DFT results

With PBEsol, we obtain for Au4In4TeSe7 (space group Pm) a cell volume per atom of 28.4 Å^3/atom.
Calculations on Ti3HfCN3 (space group Amm2) with WC yield a density of electronic states g(E) within roughly 0.4 eV on either side of the Fermi level of 0.369 states/eV per atom.
Calculations on Zr4S7Se (space group Cm) with rVV10 yield a B_0 of 38 GPa.
Calculations on Ni5Cu7 (space group P3m1) with SevenNet-0 (machine-learned potential) yield an elastic constant C44 of 37.31 GPa and a Poisson's ratio (Voigt–Reuss–Hill average) of 0.360.